DFT results

formula	symmetry	system	theory	result
SrYS2	Fd-3m	-	DFT (r2SCAN)	energy width ΔE of the transparent range above the lowest plasmon resonance 1.86 eV; hyperbolic window width ΔE 0.00 eV; CIELAB chroma 55; CIELAB lightness 44; CIELAB a* 46; b* color value (+ yellow, − blue) 30
potassium lithium beryllium fluoride (K3LiBe2F8)	No. 164	-	DFT (r2SCAN)	magnetic moment 0.00 μ_B/atom
Ba3Ni4P4H2	No. 139	-	DFT (r2SCAN)	mean atomic volume 18.9 Å^3/atom
calcium iridium hydride (Ca2IrH6)	No. 225	-	hybrid DFT (HSE06)	ρ_calc 4.87 g/cc
NaWO3(OH)·H2O	No. 4	-	r2SCAN+rVV10	computed lowest direct bandgap 3.07 eV
ordered Cd0.5Zn0.5S	No. 115	-	DFT (r2SCAN)	ρ_calc 4.50 g/cc; energy relative to the most stable decomposition products 20 meV atom⁻¹; E_coh 2.99 eV per atom
niobium rhodium palladium boride (Nb3Rh4Pd2B6)	No. 1	-	a learned potential, which relaxed it where DFT didn't	equilibrium volume predicted by a machine-learned interatomic potential 11.24 Å^3/atom; energy of formation from structural optimisation using only a machine-learning force field -0.512 eV per atom; ML-predicted energy above hull at the ML-relaxed geometry 67 meV atom⁻¹
Na2SrHgSb2	Pmc21	-	hybrid DFT (HSE06)	computed E_gap 0.27 eV
SrZn2As2	P-3m1	-	DFT (r2SCAN)	mean atomic volume 22.4 Å^3/atom
BaAgTeBr	No. 129	temperature: 300, bands: hse06, carriers: electrons, doping: 19	strained cells' levels (r2SCAN, without spin-orbit coupling)	electron DP constant 2.2 eV
InSb2S4I	No. 12	-	r2SCAN+rVV10	electron DOS mass 1.10 m0; minimum directional electron effective mass 0.17 m0; heaviest principal electron mass 5.15 m0; interband spacing to the next-higher band at the electron band edge 0.45 eV; valence-band DOS effective mass 2.88 m0; lowest hole effective mass in any crystal direction 1.17 m0
NaTaB2O6	Cm	-	hybrid DFT (HSE06)	clamped-ion dielectric permittivity ε(∞) 2.81; lowest zone-center optical phonon frequency 71 cm-1; highest phonon frequency at Γ with the non-analytical term correction 1496 cm-1